1. NbRuNiAl [I-4m2], neutral Ru-on-Nb antisite, 32-atom cell: r2SCAN+rVV10 density of states N(E) averaged over approximately E_F ± 0.4 eV 0.584 states/eV per atom
2. HfZr3Co4 intermetallic [Pmmm, No. 47], neutral V_{Zr} center (site 2 of 2), 32-atom cell: r2SCAN+rVV10 density of states N(E) averaged over approximately E_F ± 0.4 eV 0.895 states/eV per atom
3. Nb5Se4 (niobium selenide) [I4/m, No. 87], Pt_{Nb} center (7-fold site), 1 in 15: DFT-HSE06 density of states N(E) averaged over approximately E_F ± 0.4 eV 0.365 states/eV per atom
4. HfAuAl intermetallic [P31m, No. 157], neutral He_{i} center, 27-atom cell: DFT-r2SCAN density of states N(E) averaged over approximately E_F ± 0.4 eV 0.362 states/eV per atom
5. Ni3Al3Ga intermetallic [R-3m, No. 166]: DFT-PBEsol density of states N(E) averaged over approximately E_F ± 0.4 eV 0.441 states/eV per atom
6. 6R-tantalum diselenide [R3m, No. 160]: r2SCAN+rVV10 density of states N(E) averaged over approximately E_F ± 0.4 eV 0.534 states/eV per atom
7. AlB2-type yttrium disilicide, Li_{Si} center, 12.5% Li: M06-SX density of states N(E) averaged over approximately E_F ± 0.4 eV 0.265 states/eV per atom
8. La2Ag3CuAl4 intermetallic [P-4m2, No. 115], Ga_{Al} center (site 2 of 3), 12.5% Ga: MVS density of states N(E) averaged over approximately E_F ± 0.4 eV 0.540 states/eV per atom